Simulation summary

(100)-oriented CrNa3O4 surface [I-42m], slab thickness = 12.5 Å by GAM => work function Φ 3.1 eV
Al7As2Sb5 [Cm], neutral Al vacancy (site 2 of 7), 42-atom cell by r²SCAN (remark: doubtful: the moment doesn't fit the electron count, so bands are partly filled on this k-mesh) => cell spin magnetic moment 1.263 μ_B, largest single-site spin moment (m_max) 0.220 μ_B
RuW2HfO8 [Cmm2] by GGA-PBEsol => volume per atom 11 Å3/atom
ordered TiSi0.5Ge1.5 [C222], Al incorporated on the Si sublattice (Al_Si), 1 in every 6 substituted by r²SCAN+SOC => electronic density of states near the Fermi level (within about 0.4 eV) 0.385 states/eV per atom